compound; symmetry; case; method; remark; result; experimental value
ferroelectric lithium metaniobate; R3c; uniaxially strained by +1.2% along [0001]; PBEsol; -; computed band gap Eg 3.49 eV; unstrained LiNbO3 (trigonal, R3c): band gap = 4.0 eV
NiV₂O₆ (nickel(II) metavanadate); C2/m; -; PBEsol; without LO-TO splitting; top zone-centre optical mode 962 cm-1; -